DFT results

According to r2SCAN+rVV10, AgHgBr3 (Cm) has a net magnetization of 0.00 μB/atom.
According to DFT-r2SCAN, a Mg3Co2Ru(01-11) slab (P-3m1, No. 164) has a specific surface energy of 1.14 J m⁻².
At the r2SCAN+U level, V3O4 (I41md) shows a stabilization energy of the lowest collinear or noncollinear state relative to the ferromagnet of 68 meV per magnetic atom.
According to r2SCAN+rVV10, ScVWO7 (P-1, No. 2) has a theoretical density of 5.17 g/cm^3, a decomposition energy (negative if stable) of 48 meV per atom and an atomization energy per atom of 6.54 eV per atom.
According to DFT-r2SCAN, HfZrPt6 (R-3m) has an average volume per atom of 16.2 A^3/atom.
At the DFT-r2SCAN level, CoPd5Si3 (Amm2) shows a shear modulus of elasticity of 52 GPa and a tensile modulus of 142 GPa.
At the DFT-r2SCAN level, Lu2MoO5 (I4/m) shows a theoretical density of 8.65 g/cm^3 and an atomization energy per atom of 6.61 eV per atom.
At the DFT-r2SCAN level, SnSi3 (Cmmm, No. 65) shows a theoretical density of 3.71 g/cm^3, a decomposition energy (negative if stable) of 68 meV per atom, an atomization energy per atom of 4.25 eV per atom and a density of states at the Fermi level of 0.10 per eV per atom.
According to DFT-r2SCAN, Ti6Ge (C2/m, No. 12) has a theoretical density of 5.09 g/cm^3, a decomposition energy (negative if stable) of 85 meV per atom, an atomization energy per atom of 4.77 eV per atom and a density of states at the Fermi level of 1.02 per eV per atom.
According to DFT-r2SCAN, Sc2PtGe (P2_1/m, No. 11) has an average volume per atom of 19.1 A^3/atom.
According to r2SCAN+U, CrTiMoO6 (P4_2nm, No. 102) has a decomposition energy (negative if stable) of 10 meV per atom.
At the DFT-PBEsol level, V2CoRu3GeAs (Pmm2, No. 25) shows a net magnetization of 0.50 μB/atom.
At the DFT-r2SCAN level, Zn4HfN4 (C2/m, No. 12) shows a theoretical density of 7.81 g/cm^3, a decomposition energy (negative if stable) of 81 meV per atom and an atomization energy per atom of 3.95 eV per atom.
According to the RPA on formation and cohesion (on r2SCAN's orbitals), ScPtAs (F-43m, No. 216) (remark: from grey As) has a RPA formation energy of -1.16 eV per atom.
According to DFT-PBEsol, FeRu (P6_3/mmc, No. 194) has a net magnetization of 0.00 μB/atom.
At the DFT-r2SCAN level, MgTiNb2 (P4/nmm, No. 129) shows a theoretical density of 5.61 g/cm^3, a decomposition energy (negative if stable) of 26 meV per atom, an atomization energy per atom of 4.79 eV per atom and a density of states at the Fermi level of 1.09 per eV per atom.
According to AMSET (on r2SCAN's bands), Sr4PbTe5 (I4/m) (light: 638, lifetime: 1, gap: HSE06, bands: semilocal) has a μ_e in the photovoltaic cell of 30.6 cm2/V·s and a hole drift mobility in the PV cell of 8.9 cm2/V·s.
According to r2SCAN+DMFT at 600 K with a fixed double counting, paramagnetic, ReFe16Al34 (I4/m) (double counting: fixed, bands: r2scan, kelvin: 600) has an energy gap from paramagnetic DMFT of 0.0 eV, a m*/m_band (DMFT) of 1.07, a Sommerfeld parameter γ per f.u. in dynamical mean-field theory (DMFT) of 26.8 mJ/(mol K²), a largest dynamically screened local magnetic moment along a single axis in the paramagnetic phase (DMFT) of 0.09 Bohr magnetons and a largest DMFT instantaneous local moment m_inst along the spin quantisation axis of 1.55 Bohr magnetons.
At the r2SCAN+U level, KFe2(HSeO3)(SeO3)3 (P2, No. 3) shows an enthalpy of formation of -1.26 eV per atom.
According to DFT-HSE06, Sc(H2PO4)3 (R3c, No. 161) has a calculated minimum direct energy gap of 7.62 eV.
According to r2SCAN+rVV10, Zr2WSe7 (P-3m1, No. 164) has a theoretical density of 6.10 g/cm^3, a decomposition energy (negative if stable) of 348 meV per atom, an atomization energy per atom of 4.73 eV per atom and a density of states at the Fermi level of 0.47 per eV per atom.
According to r2SCAN+U, MnFe3In3GaO12 (Cmcm) has a shear modulus of elasticity of 77 GPa and a tensile modulus of 203 GPa.
At the DFT-r2SCAN level, SrBS3 (P-1, No. 2) (no spin) shows an average volume per atom of 25.2 A^3/atom.
According to r2SCAN+rVV10, AuSbO (C2/c, No. 15) has a net magnetization of 0.00 μB/atom.